Within PBEsol, monoclinic SnSi2GeO8 (P2) is found to have an enthalpy of formation of -2.2 eV per atom.

Within PBEsol, trigonal ordered Ta0.5Nb0.5N (P-3m1) is found to have an enthalpy of formation of -1.2 eV per atom.

tetragonal HfZr3Si4S4 (I4mm) was studied in r2SCAN (remark: doubtful: it includes the strain energy of another functional's geometry), where its enthalpy of formation equals -1.3 eV per atom.

Within SevenNet-0+D3(BJ) (machine-learned potential), Y2Sc3AlN6 (P3m1) is found to have an enthalpy of formation of -1.8 eV per atom.